Computed values

| Compound | Space group | System | Functional | Remark | Result |
|---|---|---|---|---|---|
| TS for inward diffusion of O at Pd(111) | - | the most weakly bound atom of an adsorbed layer of 5.0 O atoms/nm² (3 per cell), with the others left on the surface, between its most stable site on the surface and that up to 2.15 Å deep | rev-vdW-DF2 | - | magnitude of the largest host-atom displacement from all O in the simulation cell 0.93 Å; substrate distortion energy E_dist per cell from all oxygen atoms combined 1.37 eV |
| 6-cation-layer free-standing (10-10) slab of hexagonal wurtzite GaN (P63mc) | - | 2×1 cell, bare, doped with 1 Y for Ga per 33 Å² cell, dopants in the second cation layer | one-shot HSE06 on r2SCAN+rVV10 orbitals and geometries | not checked against measurements | solution energy (taking up rock-salt YN and giving off wurtzite GaN) 1.208 eV per Y |
| BP (F-43m) with Be on 3.12% of the B sites (1.3×10²¹ cm⁻³) | - | periodic array of neutral dopants, at the undoped r2SCAN lattice, no spin-orbit coupling | r²SCAN | not checked against measurements | valence band maximum minus Fermi energy for the pristine crystal with an equal number of holes in the rigid-band picture 0.357 eV; density of states at E_F with the host bands unperturbed and E_F shifted to give the same hole concentration 5.9e+21 per eV per cm³ |
| gaseous AuCl(C2H4) | - | name: chloro(ethylene)gold | binary-encounter-Bethe (BEB) theory on G0W0 levels//ωB97X-D3(BJ) | not checked against measurements | Maxwellian-averaged ionization rate coefficient at an electron temperature of 2 eV 4.6e-16 m³/s; Maxwellian-averaged ionization rate coefficient at an electron temperature of 3 eV 3.7e-15 m³/s; Maxwellian-averaged ionization rate coefficient at an electron temperature of 5 eV 2.3e-14 m³/s; Maxwellian-averaged ionization rate coefficient at an electron temperature of 10 eV 1.1e-13 m³/s |
| Si | Fd-3m | positive (interstitial-type) Frank partial with an Au interstitial, Burgers vector 1/3⟨111⟩, line along ⟨110⟩, fault plane (111), core structure: 5/7 ring, with every atom fourfold, one defect per 15.4 Å of line | HSE06 on r2SCAN geometries | the same calculation in r2SCAN missed its lab check | defect–dislocation interaction energy, attraction counted as positive, Fermi energy 0.19 eV above the valence band edge 1.98 eV; defect–dislocation interaction energy, attraction counted as positive, Fermi energy 0.8 eV above the valence band edge 2.20 eV |
| PF₃ loss from Ru(PF₃)₅* to give Ru(PF₃)₄* and PF₃* on Ru(0001) with a pre-existing adlayer of 1.9 PF₃ per nm² | - | 1.59 nm² cell | RPBE//rev-vdW-DF2 | the saddle is mainly another motion than the bond's breaking; further bonds break past the saddle; the reactant is unbound in this method, so this means little | forward activation barrier from the adsorbed reactant 1.62 eV |
| amorphous Ga-Zn mixed oxide with a molar Ga-to-Zn ratio of 5:1 | - | Ga atom (bonded to 5 O; 3.62 Å from the defect) at an O vacancy holding one H (charge +1; as H on metal; the missing O was bonded to 3 Ga; nearest metals Ga at 1.6 Å, Ga at 1.9 Å, Ga at 3.0 Å, Ga at 3.2 Å and Ga at 3.6 Å) | r²SCAN | such values missed their lab check; a learned potential made the glass; includes a lasting rearrangement of the glass | ⁷¹Ga quadrupole coupling constant (C_Q) -13.5 MHz; EFG tensor asymmetry 0.71 |
| gas-phase dissociative electron attachment e⁻ + WCl5(OSiMe3) → WCl4(OSiMe3)⁻ + Cl | - | - | PBE0-D3(BJ)//ωB97X-D3(BJ) | not checked against measurements | thermodynamic threshold (T = 0 K) -0.35 eV |
| wurtzite AlN | P63mc | Ni on Al's site, charge -2, 1 unpaired electron, no free-carrier scattering, 1e20 defects/cm³ | HSE06 (partly with r2SCAN force constants) + T-matrix and Boltzmann transport | the same calculation in r2SCAN missed its lab check on dopants that give free carriers; the defect's scattering is probably a little low; leaves out scattering by the defect's spin or reorientation; rough, as an atom is too loosely held to be harmonic | 300 K lattice thermal conductivity k_⊥c 130 W/(m K); c-axis lattice thermal conductivity κ_L at room temperature 134 W/(m K) |
| NiAl | Pm-3m | Ga randomly substituted for Al, 25.0 per 100 lattice sites, or 50% of the Al sites, atoms at rest, averaged over directions | r2SCAN + Kubo-Greenwood on PBEsol geometries | may be somewhat high, as the method gives the perfect crystal a resistivity too | residual resistivity ρ_0 1.8 μΩ-cm; ρ_res/c (c = defect concentration) 0.072 μΩ cm per % of sites |
| 4H-SiC | - | complex formed by F in an interstitial position and Mg on the Si site (Fᵢ–Mg(Si)), 4H polytype, charge 0, spin 1/2, on the quasi-cubic site of Si, about Cs symmetry, nucleus: Mg with 1 F at 1.79 Å, 4 C at 2.02 to 2.29 Å and 3 Si at 2.56 to 2.64 Å, part of the defect, 2.19 Å from the atom with the most spin | HSE06 | - | ²⁵Mg NQCC -17.6 MHz; asymmetry parameter of the electric-field-gradient (EFG) tensor 0.34; spin density integrated over the atom's Voronoi cell 0.044 electrons; PAW-sphere p spin population of the atom 0.014 electrons; atomic d spin population ρ_d (PAW sphere) 0.005 electrons |
| rutile SnO₂ | - | vanadium on the Sn site, net spin 1 μB at charge 0 and 2 μB at charge -1 | HSE06 | such energies were too low in their lab check | vertical optical ionization energy, electron to the conduction band, initial charge state -1 0.98 eV; vertical optical emission energy, defect to valence band, charge -1 before capture 1.88 eV |
| an extra Ta atom in amorphous Si3N4 | - | charge +1, Fermi level at mid-gap, mean over cells' lowest sites | HSE06 on r2SCAN geometries | not checked against measurements; a learned potential made the glass; the guest binds to a flaw of the glass in some cells | solution energy relative to a free Ta atom -6.37 eV |
| InGaZnO₄ | P2/m | complex formed by W on the In site and Mg on the Zn site (W(In)–Mg(Zn)), Ga and Zn ordered in rows, charge +1, spin 1, on the In site with 6 O at a mean 2.19 Å, about C1 symmetry, nucleus: Ga with 5 O at 1.86 to 2.16 Å, 3.6 Å from the atom with the most spin | DD-PBE0 on HSE06 geometries | sensitive to the k-mesh; rough, as it's sensitive to the k-mesh; the isotropic part lacks core polarization | gallium-69 contact hyperfine constant 15.1 MHz; anisotropic part (A∥ − a_iso)/2 of the ⁶⁹Ga hyperfine interaction 0.74 MHz |
| TiSi₂ | Fddd | free-standing (111) nanofilm (thickness 3.1 nm), with a the shortest axis and c the longest, 50 atomic layers, both faces Si-terminated and cut 0.28 Å above the next Si layer, 300 K, current along [1-10], by projection on atomic spheres | r²SCAN | partly reconstructed from the ideal cut | ballistic conductance projected onto layer 7 from the top (Si), normalised to the total 0.5 %; ballistic conductance projected onto layer 8 from the top (Si), normalised to the total 0.6 %; ballistic conductance projected onto layer 9 from the top (Si), normalised to the total 0.6 %; ballistic conductance projected onto layer 10 from the top (Ti), normalised to the total 4.6 %; ballistic conductance projected onto layer 11 from the top (Ti), normalised to the total 4.5 %; ballistic conductance projected onto layer 12 from the top (Si), normalised to the total 0.4 % |
| single W atom adsorbed on Zn(0001) | - | - | transition-state theory on RPBE with r2SCAN+rVV10's prefactor | the same calculation in r2SCAN+rVV10 missed its lab check on barriers | adatom hop rate per path along the easy diffusion direction at 25 °C 2.5e-05 s⁻¹; adatom hop rate per path along the easy diffusion direction at 100 °C 0.075 s⁻¹; adatom hop rate per path along the easy diffusion direction at 250 °C 700 s⁻¹; adatom hop rate per path along the easy diffusion direction at 400 °C 110000 s⁻¹ |